Calculated properties

Formula  Symmetry  System  Method  Remark  Binding energy to the dislocation (positive = attractive) for a mid-gap Fermi level, charge state 0 at the core and +2 in the bulk [eV]  Eb to the dislocation (q = 0, Eb > 0 attractive) [eV]
GaAs  F-43m  interstitial Zn at the perfect screw dislocation, Burgers vector 1/2⟨110⟩, line along ⟨110⟩, core structure: glide set, reconstructed with a double period, one defect per 16.0 Å of line  HSE06 on r2SCAN geometries  the same calculation in r2SCAN missed its lab check in Si  2.16  2.37